Ca1 Ge1 N4 Si1 Zn1 (space group I4̄) by RPA@r2SCAN (remark: doubtful: it includes the strain energy of another functional's geometry) -> excess enthalpy over a mechanical mixture of I4̄ CaZnSi₂N₄ and I4̄ CaZnGe₂N₄ 16.10 meV atom⁻¹